Computed values

crystal	space group	case	theory	remark	result
AlB5N6	Amm2	-	GFN1-xTB (tight binding)	doubtful: it relaxed to a cell whose proportions differ from the given one's by over 8%	calculated direct band gap 1.860 eV
Cd2SeTe	P3m1	(0001) biaxial strain, ε = +1.5%	PBEsol	-	out-of-plane strain normal to (0001) -1.260 %